First-principles data

At the DFT (LDA) level, GaZnPS (R3m) (under biaxial strain of -0.5% in the (0001) plane) shows a cell volume per atom of 19 Å³ per atom. According to DFT (r2SCAN), ordered Ge0.5Si2.5N4 (I-4) (under biaxial strain of -1% in the (110) plane) has an electron effective mass m* of 0.65 mₑ. At the rev-vdW-DF2 level, MoWSnSe6 (P3m1) shows a ρ of 7.236 g cm⁻³, an average nearest-neighbour interatomic distance of 2.612 angstrom, a length of lattice vector a of 3.542 angstrom, a cell parameter along the c axis of 18.42 angstrom and an average distance from the W site to its 6 nearest neighbors of 2.586 angstrom. According to SevenNet-l3i5 (machine-learned potential), SnTi2Ba3O9 (P4/mmm) (at 4 GPa) has a cell volume per atom of 13 Å³ per atom.